DFT results

Task: estimate the DFT (PBEsol) result for Zn4Hf4Bi3Sb (space group I4mm).
Answer: E_f -0.24 eV atom⁻¹

Q: What does AM05 give for LaAuMgSb2 (space group P3m1)?
A: The E_f is -0.61 eV atom⁻¹.

Q: What does hybrid DFT (HSE06) give for Mg3SrO4 (space group Cmmm)?
A: The E_f is -2.60 eV atom⁻¹.

Task: estimate the DFT (LDA) result for TaNb2Si6 (space group C222) (remark: doubtful: it includes the strain energy of another functional's geometry).
Answer: E_f -0.61 eV atom⁻¹

Q: What does hybrid DFT (HSE06) give for ZrCoGe2 (space group P4/nmm)?
A: The E_f is -0.46 eV atom⁻¹.

Task: estimate the DFT (r2SCAN) result for Mg3HgO4 (space group P-43m).
Answer: E_f -2.22 eV atom⁻¹

Task: estimate the DFT (LDA) result for Ca2Al2Se5 (space group P-3m1).
Answer: E_f -1.33 eV atom⁻¹

Task: estimate the DFT (r2SCAN) result for ScZrZn2 (space group Amm2).
Answer: E_f -0.30 eV atom⁻¹

Q: What does r2SCAN+D3(BJ)-ATM give for SrI2 (space group P-62m)?
A: The E_f is -2.17 eV atom⁻¹.
Measurements on SrI2 (Pbca) find a formation enthalpy of -558.1 kJ/mol (298 K).

Q: What does DFT (PBEsol) give for IrPtRu2Ni4Si4 (space group I4mm)?
A: The E_f is -0.55 eV atom⁻¹.

Task: estimate the DFT (PBEsol) result for PbHg2Zn2Se5 (space group I-4m2).
Answer: E_f -0.36 eV atom⁻¹

Q: What does DFT (LDA) give for Cs2CdSeS (space group Ima2)?
A: The E_f is -1.08 eV atom⁻¹.

Q: What does optB88-vdW give for InAlO3 (space group P21/m)?
A: The E_f is -2.56 eV atom⁻¹.

Task: estimate the DFT (PBEsol) result for Ga5AlN4As2 (space group P3m1).
Answer: E_f -0.11 eV atom⁻¹

Q: What does hybrid DFT (HSE06) give for Fe4As3PTe4 (space group P1)?
A: The E_f is -0.01 eV atom⁻¹.

Task: estimate the hybrid DFT (HSE06) result for chalcopyrite MgGeSb2.
Answer: E_f -0.14 eV atom⁻¹

Q: What does hybrid DFT (HSE06) give for ScCu5S (space group P4/mmm)?
A: The E_f is -0.02 eV atom⁻¹.

Q: What does DFT (r2SCAN) give for TaPtAl (space group F-43m)?
A: The E_f is -0.79 eV atom⁻¹.

Q: What does optB88-vdW give for Si5C3Sn2 (space group Imm2) (remark: doubtful: it includes the strain energy of another functional's geometry)?
A: The E_f is 0.22 eV atom⁻¹.

Q: What does DFT (r2SCAN) give for Au3BiSe4 (space group I-42m)?
A: The E_f is 0.02 eV atom⁻¹.

Q: What does DFT (r2SCAN) give for TiMoC (space group Cm)?
A: The E_f is -0.57 eV atom⁻¹.

Task: estimate the DFT (PBEsol) result for Zn3Zr2TiN6 (space group P31m).
Answer: E_f -0.98 eV atom⁻¹

Task: estimate the DFT (r2SCAN) result for Y6TeS12 (space group R-3).
Answer: E_f -1.85 eV atom⁻¹

Q: What does SevenNet-0 (machine-learned potential) give for Rh2LiSi2 (space group P4/mbm)?
A: The E_f is -0.78 eV atom⁻¹.

Q: What does hybrid DFT (HSE06) give for Ba2As (space group I4/mmm)?
A: The E_f is -0.97 eV atom⁻¹.

Task: estimate the hybrid DFT (HSE06) result for Sc4PdAg (space group Cmmm).
Answer: E_f -0.39 eV atom⁻¹

Q: What does DFT (LDA) give for W5Ti3 (space group Pm) (remark: doubtful: it includes the strain energy of another functional's geometry)?
A: The E_f is 0.06 eV atom⁻¹.

Q: What does DFT (r2SCAN) give for K2H2SSe (space group Pm)?
A: The E_f is -0.87 eV atom⁻¹.

Q: What does r2SCAN+D3(BJ) give for Ti2NbSe6 (space group R-3)?
A: The E_f is -1.18 eV atom⁻¹.

Q: What does LAK give for PtNi3Al4 (space group Im-3m)?
A: The E_f is -0.69 eV atom⁻¹.

Task: estimate the DFT (PBEsol) result for Ba3GeS4O (space group R3m).
Answer: E_f -1.78 eV atom⁻¹

Q: What does DFT (PBEsol) give for In5P3Sb2 (space group R3m)?
A: The E_f is -0.10 eV atom⁻¹.